Computed values

Within r2SCAN, a Si vacancy near the interface of SiO2 on the polar faces of 4H-SiC (5.8 Å into the 4H-SiC from interface 1, the Si face, (0001), of 4H-SiC against SiO2, at a site bonded to 4 C) (remark: one site in one model; a metastable level in HSE06; the same calculation in HSE06 missed its lab check) is found to have a transition level above valence band of 4H-SiC (-1/-2) of 2.01 eV.